Simulation summary

| crystal | symmetry | case | functional | E$_{rel}$ (reference: Pm ordering, 40% unlike pairs) [meV per atom] |
|---|---|---|---|---|
| Pb₃SnSeSTe₂ | Pm, no. 6 | ordering with Pm symmetry, 20% of pairs unlike | HSE06 hybrid DFT | -0.720 |